Simulation summary

[DFT (PBE)] LiMnF3 (P6322), neutral F interstitial, 30-atom cell (remark: not the ground state; doubtful: differences from other cells or methods may come from unequal k-meshes, smearings or other settings): largest spin moment on one atom = 3.850 μB
[DFT-LDA] FeSi-type RuSi (P2₁3), neutral V(Ru), 32-atom simulation cell: mean outward shift of the defect site's first shell of neighbours = -0.066 Å, largest shift of a host atom = 0.163 Å
[DFT-LDA] CuZnNi₂(110) surface (Fm-3m), 4.0 Å thick film: surface energy = 2.12 J/m2
[HSE06@PBE] cerussite (PbCO3) (Pnma), (010) surface, 5.2 Å film: ionization potential = 7.89 eV
[DFT (PBE)] Pt₂GeSi (Pmma): lattice constant a = 4.971 Å, lattice constant b = 4.976 Å, lattice constant c = 5.059 Å, density = 13.03 g/cm³, mean distance to the nearest neighbour = 2.508 Å, shortest distance between two atoms = 2.503 Å
[DFT (PBEsol)] Al₂CuCo (P4/mmm), neutral Al(Cu), 32-atom simulation cell: mean outward shift of the defect site's first shell of neighbours = 0.019 Å, largest shift of a host atom = 0.096 Å
[DFT (PBE)] La2Br5Cl (Pm): theoretical band gap = 3.07 eV
[DFT (PBE)] 1T-PdTe₂(10-10) surface, 7.1 Å thick film: surface energy = 0.28 J/m2
[DFT (PBE)] Al₂Pt(100) surface (I4/mcm), 6.1 Å thick film: mean distance to the nearest neighbour = 2.500 Å, distance between the film's outermost nuclei = 4.505 Å, shortest distance between two atoms = 2.500 Å
[DFT (PBEsol)] RhCd2 (P4/mmm), neutral Rh-on-Cd antisite, under -0.8% of biaxial strain in the (001) plane, 24-atom cell, Cd-rich: formation energy = 2.10 eV
[MACE-MPA-0+D3(BJ) (machine-learned potential)] WMoS2Se2 (P3m1), Re substituting for Mo, 1 in 4: substitution energy = 1.42 eV
[SevenNet-0 (machine-learned potential)] Zn₄CdO₅ (Cm): shear modulus (Hill average) = 32.67 GPa, Young's modulus (Hill average) = 90.00 GPa
[r2SCAN meta-GGA] LiLu2Pt (Fm-3m): formation energy = -0.78 eV/atom
[DFT-LDA] Td-WTe₂: density of states within about 0.4 eV of the Fermi level = 0.304 states/eV per atom
[r2SCAN meta-GGA] PbCdO₂ (P4mm): hole mass (harmonic mean over directions) = 0.969 m_e
[DFT (PBEsol)] GaInPAs (R3m), neutral Gaᵢ, biaxial ε∥ = +1.5%, (0001) plane in the ordered lattice's basis, cell size 28 atoms: theoretical widest gap near the Fermi level = 0.454 eV, theoretical gap between filled and empty levels = 0.000 eV
[DFT (PBE)] GaBNSb(11-20) surface (P3m1), 5.2 Å thick film: work function = 4.45 eV
[DFT (PBEsol)] Mg₄AsBr₄Cl (P-6): volume = 27.5 Å³/atom
[r2SCAN meta-GGA] Sn₂AlGaMn₂ (P4mm), neutral V(Ga), 24-atom supercell, referenced to the pure elements: formation energy = 1.04 eV
[PBEsol+D3(BJ)] Sb₂Se₂Te (R-3m), atomically thin sheet, 2-layer: ionization potential = 5.28 eV
[DFT (PBEsol)] AgZnPt₂ (P4/mmm), Cd(Ag), 1 out of 8: lattice constant a = 3.966 Å, lattice constant c = 3.809 Å, mean distance from the doped site to its 12 nearest neighbours = 2.785 Å, change in volume per atom = 0.325 %
[DFT (PBEsol)] WS₂, Te(S) in a sheet, 1 out of 24 (remark: doubtful): electron affinity = 3.86 eV
[WC] MgTe (F-43m), neutral Cuᵢ, 32-site supercell, μ_Mg at the Mg-rich limit (remark: doubtful: it includes the strain energy of another functional's geometry): formation energy = 2.72 eV
[DFT (PBEsol)] AlInSb₂(11-20) surface (R3m), 6.7 Å thick film: surface energy = 0.57 J/m2